DFT results

r2SCAN+D4 run on Bi2UO6 (P-3m1) finished: formation energy per atom = -2.26 eV/atom
r2SCAN+rVV10 run on silver titanium sulfide AgTi4S8 (P2/m) finished: mean atomic volume = 19.0 Å^3/atom
r2SCAN, of the electrons alone, at long wavelengths run on CuGe2P3 (Cc) finished: n_max − n_min = 0.184, optical refractive index = 3.961
r2SCAN+rVV10 run on defect chalcopyrite CdGa2S4 (I-4) finished: total magnetic moment per atom = 0.00 Bohr magnetons per atom
r2SCAN, from the optical spectrum run on hafnium vanadium antimonide HfVSb (I4/mmm), wavelength: 480, thickness: 10 finished: Drude plasma frequency = 2.74 eV
r2SCAN meta-GGA run on strontium tantalum sulfide SrTa2S4 (Imm2) finished: mean atomic volume = 21.1 Å^3/atom
DFT (PBEsol) run on AsGeHf (P4/nmm) finished: formation energy per atom = -0.73 eV/atom
r2SCAN+rVV10 run on Sc2Se2S (R-3m) finished: total magnetic moment per atom = 0.00 Bohr magnetons per atom
r2SCAN meta-GGA run on calcium gallium carbide CaGaC3 (P6/mmm) finished: total magnetic moment per atom = 0.00 Bohr magnetons per atom
r2SCAN+rVV10 run on CNb2Si2Y (P4/mmm) finished: mean atomic volume = 16.9 Å^3/atom
r2SCAN meta-GGA run on pyrite-type O2Rh finished: highest magnetic moment on any atom = 0.34 Bohr magnetons, Js = 0.33 T, spin polarization ratio at the Fermi energy (absolute value) = 30 %, FM stabilisation energy against the most favourable competing order = 30 meV per magnetic atom
r2SCAN meta-GGA run on thorium osmium germanide ThOs2Ge2 (I4/mmm) finished: mean atomic volume = 18.4 Å^3/atom
r2SCAN, from the Fermi surface run on iridium zinc boride Ir4ZnB3 (Pmmm) finished: mean plasma energy ħω_p = 5.37 eV
r2SCAN meta-GGA run on thallium lead sulfide TlPb6S7 (P-1) finished: total magnetic moment per atom = 0.00 Bohr magnetons per atom
r2SCAN meta-GGA run on NaMgBi (P-62m) finished: mean atomic volume = 27.6 Å^3/atom
HSE06 hybrid DFT run on thallium barium iodide Tl2BaI4 (I4/mmm) finished: theoretical minimum direct energy gap = 2.19 eV
r2SCAN with spin-orbit coupling run on potassium zinc antimonide KZnSb (P-6m2) finished: r²SCAN spin-splitting energy ΔE at the VBM = 0.000 meV, Rashba spin-orbit coupling strength at the top of the valence band in r2SCAN = 0.00 eV Å, CB-edge spin splitting Δc from r2SCAN = 0.000 meV, r²SCAN conduction-band-edge Rashba constant = 0.02 eV Å, valley splitting energy at the top of the valence band with the r2SCAN meta-GGA = 0.000 meV
r2SCAN meta-GGA run on thorium ruthenium silicide ThRuSi3 (I4mm) finished: formation energy per atom = -0.74 eV/atom
r2SCAN meta-GGA run on yttrium nickel copper silicide Y4NiCu3Si4 (P-6m2) finished: α_sol (flat surface) = 44 %, negative of the ratio of the real to the imaginary part of the permittivity at 633 nm = 0.50, R(633 nm) = 57 %, polarization-dependent reflectance difference (633 nm) = 15 points, principal plasma energy ratio ħω_p,mid/ħω_p,max = 1
r2SCAN meta-GGA run on La2AlRhO6 (R-3) finished: total magnetic moment per atom = 0.00 Bohr magnetons per atom
r2SCAN+rVV10 run on potassium sodium gallium phosphide K2NaGaP2 (Ibam) finished: total magnetic moment per atom = 0.00 Bohr magnetons per atom
r2SCAN meta-GGA run on FNa2P3Th2 (R3m) finished: total magnetic moment per atom = 0.00 Bohr magnetons per atom
r2SCAN+rVV10 run on H3INNa (P21/m) finished: mass density = 2.74 g/cm^3, formation energy ΔEcp relative to the most competing phases = 3 meV/atom, atomization energy per atom = 3.13 eV/atom
r2SCAN meta-GGA run on Sr2AlSbO6 (R-3) finished: mean atomic volume = 11.7 Å^3/atom
r2SCAN meta-GGA run on radium palladium hydride RaPdH2 (P3121) finished: mass density = 7.88 g/cm^3, atomization energy per atom = 3.08 eV/atom
r2SCAN meta-GGA run on FrGaO6Si2 (C2221) finished: mass density = 4.31 g/cm^3, formation energy ΔEcp relative to the most competing phases = -37 meV/atom
r2SCAN+rVV10 run on Tl4(I2)(IO3)2I2 (P-1) finished: theoretical energy gap = 1.64 eV
HSE06+D3 run on CClMgY (P-3m1) finished: theoretical energy gap = 2.70 eV
r2SCAN+rVV10 run on magnesium mercury antimonide Mg5Hg4Sb (P4/mmm) finished: width of the spectral range with hyperbolic behavior = 0.00 eV, C* = 14, lightness L* = 95, redness (a*) = -5, color coordinate b* = 13, lowest plasma energy Ep over electric-field directions = 6.00 eV
r2SCAN+rVV10 run on FNaO3U (R3m) finished: mean atomic volume = 13.2 Å^3/atom
phonons alone in r2SCAN, at 300 K run on Na2MgP (P4/nmm) finished: mean free path of conduction electrons at 300 K with the r2SCAN meta-GGA = 37.4 nm
r2SCAN+rVV10 run on Ca2CdAs2 (Cmc21) finished: formation energy per atom = -1.12 eV/atom